Calculated properties

Mn4Co2GeSi (P-4m2) by r2SCAN meta-GGA -> interband ε2 (3 eV) 21, interband ε2 (5 eV) 8.9
La3SbAs2 (Immm) by r2SCAN+rVV10 -> interband ε2 (0.5 eV) 9.1, interband ε2 (0.75 eV) 10, interband ε2 (1 eV) 9.9, interband ε2 (1.25 eV) 9.5, interband ε2 (1.5 eV) 9.6, interband ε2 (2 eV) 8.6
LaCu3Si (Cmcm) by r2SCAN meta-GGA -> interband ε2 (0.5 eV) 73, interband ε2 (0.75 eV) 49, interband ε2 (1 eV) 41, interband ε2 (1.25 eV) 33, interband ε2 (1.5 eV) 25, interband ε2 (2 eV) 11
Ni₃MgB₂ (No. 181) by r2SCAN meta-GGA -> interband ε2 (3 eV) 11, interband ε2 (5 eV) 8.3
η-Ni₂Mo₄C by r2SCAN meta-GGA -> interband ε2 (3 eV) 26, interband ε2 (5 eV) 11
In₃Cu₂La₃ (No. 12) by r2SCAN meta-GGA -> interband ε2 (0.5 eV) 59, interband ε2 (0.75 eV) 42, interband ε2 (1 eV) 34, interband ε2 (1.25 eV) 30, interband ε2 (1.5 eV) 29, interband ε2 (2 eV) 21
SnTiFe₂ (No. 123) by r2SCAN meta-GGA -> interband ε2 (0.5 eV) 54, interband ε2 (0.75 eV) 44, interband ε2 (1 eV) 31, interband ε2 (1.25 eV) 26, interband ε2 (1.5 eV) 25, interband ε2 (2 eV) 18
GaBaAsF (No. 129) by r2SCAN meta-GGA -> interband ε2 (0.5 eV) 0.23, interband ε2 (0.75 eV) 0.18, interband ε2 (1 eV) 0.25, interband ε2 (1.25 eV) 2.0, interband ε2 (1.5 eV) 2.6, interband ε2 (2 eV) 8.0
ThMoB4 (Cmmm) by r2SCAN meta-GGA -> interband ε2 (0.5 eV) 30, interband ε2 (0.75 eV) 19, interband ε2 (1 eV) 20, interband ε2 (1.25 eV) 21, interband ε2 (1.5 eV) 20, interband ε2 (2 eV) 16
ZnAuNiNb (No. 99) by r2SCAN meta-GGA -> interband ε2 (3 eV) 16, interband ε2 (5 eV) 9.5
SnZnLa (No. 187) by r2SCAN meta-GGA -> interband ε2 (0.5 eV) 11, interband ε2 (0.75 eV) 25, interband ε2 (1 eV) 13, interband ε2 (1.25 eV) 27, interband ε2 (1.5 eV) 28, interband ε2 (2 eV) 15
TiPd2Cu2 (C2/m) by r2SCAN meta-GGA -> interband ε2 (0.5 eV) 28, interband ε2 (0.75 eV) 23, interband ε2 (1 eV) 24, interband ε2 (1.25 eV) 29, interband ε2 (1.5 eV) 33, interband ε2 (2 eV) 25
InAu₂Ca (No. 194) by r2SCAN meta-GGA -> interband ε2 (0.5 eV) 74, interband ε2 (0.75 eV) 83, interband ε2 (1 eV) 38, interband ε2 (1.25 eV) 21, interband ε2 (1.5 eV) 13, interband ε2 (2 eV) 7.5
Zr5AlSn3 (P63/mcm) by r2SCAN meta-GGA -> interband ε2 (3 eV) 14, interband ε2 (5 eV) 11
Ti₆CN₃ (No. 11) by r2SCAN meta-GGA -> interband ε2 (3 eV) 14, interband ε2 (5 eV) 9.0
Al₃Au₂NiHf₃ (No. 189) by r2SCAN meta-GGA -> interband ε2 (3 eV) 14, interband ε2 (5 eV) 10